1. Hf5O36Sr24Ti [P-3, trigonal]: DFT-r2SCAN magnetic moment per atom 0.0 μB/atom
2. Y2Au [Pnma]: DFT-r2SCAN magnetic moment per atom 0.0 μB/atom
3. SiTe4Zn2 [I-42m, tetragonal]: DFT-r2SCAN magnetic moment per atom 0.0 μB/atom
4. AlGe3LaRh6 [P-6m2, hexagonal]: DFT-r2SCAN magnetic moment per atom 0.0 μB/atom
5. AgAu8 [I4/mmm, tetragonal]: DFT-r2SCAN magnetic moment per atom 0.0 μB/atom
6. Al16Ba7O32Pb [P3, trigonal]: r²SCAN0 magnetic moment per atom 0.0 μB/atom
7. HPrSn [Cmcm, orthorhombic]: DFT-r2SCAN (remark: 4f moments left out) magnetic moment per atom 0.0 μB/atom
8. GeIn2MgO6 [R3, rhombohedral]: DFT-r2SCAN magnetic moment per atom 0.0 μB/atom
9. CuO [F-43m, cubic]: DFT-r2SCAN magnetic moment per atom 0.5 μB/atom
10. GeP4SnZn2 [I-4, tetragonal]: DFT-HSE06 magnetic moment per atom 0.0 μB/atom
11. Ti8O13 [R-3]: r²SCAN+rVV10 magnetic moment per atom 0.0 μB/atom
12. cubic SeZn: HSE06+D3 magnetic moment per atom 0.0 μB/atom
13. cubic Ge2Lu2O7: DFT-HSE06 magnetic moment per atom 0.0 μB/atom
14. BRe2Ta [Cmcm, orthorhombic]: DFT-r2SCAN magnetic moment per atom 0.0 μB/atom
15. Sr2SbCl [R-3m]: DFT-HSE06 magnetic moment per atom 0.0 μB/atom
16. Cl7Cs3Sr2 [I4/mmm, tetragonal]: DFT-r2SCAN magnetic moment per atom 0.0 μB/atom
17. Ag3Mg4Tl [P4/mmm, tetragonal]: DFT-r2SCAN magnetic moment per atom 0.0 μB/atom
18. Be8Mg7P32Si16Tc [P1, triclinic]: DFT-r2SCAN magnetic moment per atom 0.0 μB/atom
19. OS3Zn4 [P-43m, cubic]: DFT-r2SCAN magnetic moment per atom 0.0 μB/atom
20. Ag8Al8Cd15S32Sn [I-4, tetragonal]: HSEsol magnetic moment per atom 0.0 μB/atom
21. Ca2Zn7 [R-3m]: DFT-r2SCAN magnetic moment per atom 0.0 μB/atom
22. CrGaO3 [C2/c, monoclinic]: r²SCAN+U magnetic moment per atom 0.0 μB/atom
23. Li8As2Se [Immm]: r²SCAN+rVV10 magnetic moment per atom 0.0 μB/atom
24. MgFeIr [Cmcm]: DFT-r2SCAN magnetic moment per atom 0.0 μB/atom
25. CaAsP2 [P-1]: DFT-HSE06 magnetic moment per atom 0.0 μB/atom
26. Cu2CdGeSeS3 [Cm]: DFT-r2SCAN magnetic moment per atom 0.0 μB/atom
27. In2LaPd3 [P6/mmm, hexagonal]: DFT-r2SCAN magnetic moment per atom 0.0 μB/atom
28. AsBa2Pd8 [Amm2, orthorhombic]: DFT-r2SCAN magnetic moment per atom 0.0 μB/atom
29. Ca5Sb3 [P6_3/mcm, hexagonal]: DFT-r2SCAN (remark: the magnetic order is undecided) magnetic moment per atom 0.1 μB/atom
30. Cu3O4Y [Pm-3n, cubic]: DFT-r2SCAN magnetic moment per atom 0.0 μB/atom
31. Ga2SSi [I-42d, tetragonal]: DFT-r2SCAN magnetic moment per atom 0.0 μB/atom
32. AsPVW [Pmn2_1, orthorhombic]: r²SCAN+rVV10 magnetic moment per atom 0.0 μB/atom